GaSe, two-dimensional structure, double layer, interlayer rotation 180°, Se–Se eclipsed across the interface by PBE+D3(BJ) => electron affinity 3.91 eV